Computed values

compound & space group & case & theory & remark & result \\
\hline
CaAlMn$_{2}$Bi$_{4}$ & Pmm2, No. 25 & - & LDA & - & computed E$_{g}$ 0.00 eV \\
ordered Mg$_{0.625}$Cd$_{0.375}$Se & P222, No. 16 & - & PBEsol & - & crystallographic density D$_{x}$ 4.208 g/cm3; average distance from each atom to its closest neighbor 2.582 angstrom; unit-cell parameter a 5.973 angstrom; b-axis length 6.003 angstrom; unit-cell edge length c 12.00 angstrom; average Se-site bond length (4 nearest neighbors) 2.595 angstrom \\
PbZn$_{5}$S$_{6}$ & P3m1, No. 156 & - & HSE06+D3(BJ) & - & computed minimum vertical band gap 1.845 eV \\
Cu3In2AlO6 & C2/m & - & SevenNet-0 (machine-learned potential) & - & ΔH$_{f}$ -1.46 eV/atom \\
ordered CdS$_{0.6}$Se$_{0.2}$Te$_{0.2}$ & Imm2, No. 44 & - & PBE & - & d$_{max}$ from S to its first coordination shell 2.598 angstrom \\
SnBiSbTe$_{4}$ & R3m, No. 160 & - & LDA & - & mean atomic volume 31.0 Å3/atom \\
In$_{5}$AlN$_{6}$ & P3m1, No. 156 & - & PBEsol & - & ΔH$_{f}$ -0.18 eV/atom \\
B2 nickel monoaluminide & - & -1.5% biaxial strain in the (001) plane & EAM (force field) & without LO-TO splitting & ω$_{max}$(Γ) 332 cm⁻¹ \\
Cu2InGaSe4 & I-4 & - & PET-MAD-S 1.6 (machine-learned potential) & - & mean atomic volume 23.2 Å3/atom \\
Fe6CoPt & Amm2 & - & PBEsol & - & net spin moment 2.26 μB per atom \\
BaSrTi2O6 & Fm-3m & - & GLLB-SC & doubtful & harmonic average of the effective mass of holes over crystal directions 1.056 m0 \\
SnSrTi$_{2}$O$_{6}$ & Amm2, No. 38 & - & PBEsol & - & mean atomic volume 12.1 Å3/atom \\
ordered In$_{0.5}$Ga$_{0.5}$Bi & P4/mmm, No. 123 & - & LDA & - & mean atomic volume 26.1 Å3/atom \\
Hf$_{2}$ZrNbO$_{8}$ & P$\bar{4}$m2, No. 115 & - & MACE-MPA-0 (machine-learned potential) & - & ΔH$_{f}$ -3.34 eV/atom \\
ordered Zn$_{0.5}$Hg$_{0.5}$Se$_{0.25}$Te$_{0.75}$ & Cm, No. 8 & - & PET-OMAD-S (machine-learned potential) & - & mean atomic volume 29.7 Å3/atom \\
MgZnTe2 & R-3m & - & PET-OMAD-S (machine-learned potential) & - & ΔH$_{f}$ -0.47 eV/atom \\
ZrPtGe & F$\bar{4}$3m, No. 216 & - & PET-MAD-S 1.6 (machine-learned potential) & - & bulk modulus B 143 GPa \\
K$_{3}$Sr & Pm$\bar{3}$m, No. 221 & - & r2SCAN & - & mean atomic volume 70.5 Å3/atom \\
NaAgCr2F8 & Immm & - & PET-OMat-S (machine-learned potential) & - & Voigt–Reuss–Hill shear modulus 20.45 GPa; isotropic Young's modulus in the Voigt–Reuss–Hill (VRH) scheme 53.57 GPa \\
PbZrO$_{3}$ (lead zirconium oxide) & Pnma, No. 62 & +3% uniaxial strain along [010] & PBEsol & - & average electron effective mass 0.40 m0 \\
MgTiH$_{3}$ & Cmcm, No. 63 & - & LDA & doubtful: it includes the strain energy of another functional's geometry & ΔH$_{f}$ -0.35 eV/atom \\
Ti$_{2}$N$_{2}$O & Cmc2$_{1}$, No. 36 & -2% biaxial strain in the (100) plane & rSCAN & - & average electron effective mass 0.98 m0 \\
ordered KCl$_{0.5}$Br$_{0.5}$ & C2/m, No. 12 & +4.5% shear strain between [100] and [010] & PBEsol & - & computed minimum vertical band gap 4.519 eV \\
InGaMgO4 & R3m & - & PBEsol & - & computed E$_{g}$ 2.06 eV \\